Pt4S7Se3Zr (P3m1), biaxially strained by +1.6% in the (0001) plane, cell otherwise fixed
functional: rev-vdW-DF2
density of states within about 0.4 eV of the Fermi level: 0.163 states/eV per atom
energy relative to the unstrained cell: 6.612 meV/atom
mean in-plane stress, positive in tension: 3.389 GPa

Fe3O9ScSr2 (P-3m1)
functional: TM
density of states within about 0.4 eV of the Fermi level: 0.352 states/eV per atom
spin polarisation near the Fermi level: -54.01 %
largest spin moment on one atom: 2.872 μB

TaNb2Mo2W6 (Cm), -3% biaxial strain in the (100) plane
functional: WC
density of states within about 0.4 eV of the Fermi level: 0.449 states/eV per atom

Zr8Co3Cu (C222), +0.5% biaxial strain in the (010) plane
functional: PBEsol
density of states within about 0.4 eV of the Fermi level: 1.209 states/eV per atom
energy relative to the unstrained cell: 0.309 meV/atom
mean in-plane stress, positive in tension: 0.494 GPa

Co2FeMn3Ni6 (Pmm2), (001) in-plane biaxial strain of -2%
functional: PBEsol
density of states within about 0.4 eV of the Fermi level: 1.216 states/eV per atom
spin polarisation near the Fermi level: 17.68 %
largest spin moment on one atom: 2.646 μB
energy relative to the unstrained cell: 12.71 meV/atom
mean in-plane stress, positive in tension: -9.760 GPa

BiFeSbSc3Ti3 (P-62m)
functional: PBEsol
density of states within about 0.4 eV of the Fermi level: 1.099 states/eV per atom
spin polarisation near the Fermi level: 4.77 %
largest spin moment on one atom: 0.905 μB
energy relative to the P-6 order: 0.298 meV/atom

As2Sb2TiZr3 (P-3m1), P3m1 ordered phase, 5% dissimilar pairs
functional: BLYP
remark: doubtful: a label or description may not fit the structure that was computed
density of states within about 0.4 eV of the Fermi level: 0.419 states/eV per atom

Ni2Si3SnSr2 (Cm)
functional: r2SCAN
density of states within about 0.4 eV of the Fermi level: 0.418 states/eV per atom

CoSi3Zr2 (P6_3/mmc)
functional: PBEsol
density of states within about 0.4 eV of the Fermi level: 0.502 states/eV per atom

Cu9GeZn2 (P4/mmm)
functional: r2SCAN
density of states within about 0.4 eV of the Fermi level: 0.261 states/eV per atom

Cu6Ta7 (R-3m)
functional: r2SCAN
density of states within about 0.4 eV of the Fermi level: 0.725 states/eV per atom

Nb2O7V2 (C2/m), using the V2Ti2O7 cell parameters
functional: PBEsol
density of states within about 0.4 eV of the Fermi level: 0.497 states/eV per atom
spin polarisation near the Fermi level: 50.07 %
largest spin moment on one atom: 1.833 μB

UGa3 (Pm-3m)
functional: LDA
density of states within about 0.4 eV of the Fermi level: 1.319 states/eV per atom
largest spin moment on one atom: 1.703 μB
experiment: ordered moment 0.95 μB (Cu3Au type, for U, 27 K, neutron diffraction)

As3BiC2Y8 (Amm2), using the Y8C2BiSb3 cell parameters
functional: HSE06
density of states within about 0.4 eV of the Fermi level: 0.653 states/eV per atom

Rh4Co4Hg4Al3Ga (P-43m), at 6 GPa
functional: SCAN+rVV10
density of states within about 0.4 eV of the Fermi level: 0.473 states/eV per atom
spin polarisation near the Fermi level: -15.65 %
largest spin moment on one atom: 1.611 μB

Co2Nb (P6_3/mmc), (0001) in-plane biaxial strain of +0.8%
functional: PBEsol
density of states within about 0.4 eV of the Fermi level: 1.456 states/eV per atom
spin polarisation near the Fermi level: -7.19 %
largest spin moment on one atom: 0.744 μB
energy relative to the unstrained cell: 1.839 meV/atom
mean in-plane stress, positive in tension: 3.378 GPa